DFT results

At the PBE level, ScInN₂ (Pm) shows a m_h* (harmonic average over directions) of 0.586 m_0.